First-principles data

Within r²SCAN+DMFT at 600 K with a fixed double counting, paramagnetic, tetragonal ScMnAu$_{4}$ (P4/mmm) (double counting: fixed, bands: r2scan, kelvin: 600) is found to have a gap in the paramagnetic DMFT spectral function of 0.0 eV, a largest dynamically screened local magnetic moment along a single axis in the paramagnetic phase (DMFT) of 3.81 μB and a max. local √⟨m_z²⟩ (DMFT) of 3.92 μB.
BiSbSe4 (P1) was studied in r²SCAN+rVV10, where its formation enthalpy equals -0.3 eV atom⁻¹.
Within r2SCAN meta-GGA, YCo2ScO6 (P31m) is found to have a net spin moment of 0.1 Bohr magnetons per atom.
Within r²SCAN+rVV10, monoclinic Ti$_{2}$Au$_{5}$As$_{2}$ (Pc) is found to have a formation enthalpy of -0.4 eV atom⁻¹.
Within r2SCAN meta-GGA, orthorhombic CuSc$_{3}$O$_{6}$ (Pbam) is found to have a net spin moment of 0.0 Bohr magnetons per atom.
Within r²SCAN+rVV10, triclinic PtRh$_{2}$Se$_{5}$ (P-1) (no spin) is found to have a volume of 20 Å³ per atom.
Au2CmBr5 (P-1) was studied in r²SCAN+rVV10, where its volume equals 30 Å³ per atom.
Within BEEF-vdW, hexagonal Mo$_{3}$CoP$_{4}$ (P6$_{3}$/mmc) (compare: mixture) is found to have a formation energy calculated with the BEEF-vdW functional of -0.610 eV atom⁻¹, a σ(ΔE$_{f}$) over the BEEF-vdW ensemble of 0.149 eV atom⁻¹, a spread of ΔE = E − E(competing-phase mixture) of 1 meV atom⁻¹ and an ensemble fraction with E < E(competing-phase mixture) of 32 %.
Within r²SCAN+DMFT at 600 K with a fixed double counting, paramagnetic, trigonal ZrTi$_{3}$C$_{2}$ (P-3m1) is found to have a gap in the paramagnetic DMFT spectral function of 0.0 eV, a DMFT mass enhancement 1/Z of 1.10, a DMFT electronic specific heat coefficient per formula unit of 9.0 mJ/(mol K²), a max. local √⟨m_z²⟩ (DMFT) of 1.53 μB and a largest dynamically screened local magnetic moment along a single axis in the paramagnetic phase (DMFT) of 0.09 μB.
Within r²SCAN+rVV10, a (001) slab of tetragonal BaY$_{2}$S$_{4}$ (P-4m2) is found to have a surface energy per unit area of 0.7 J/m^2.
monoclinic RhTaMoO$_{7}$ (P2$_{1}$/c) was studied in r²SCAN+rVV10, where its volume equals 11 Å³ per atom.
Within r²SCAN+U, orthorhombic NiFe$_{2}$SnO$_{6}$ (Pnnm) is found to have a net spin moment of 0.0 Bohr magnetons per atom.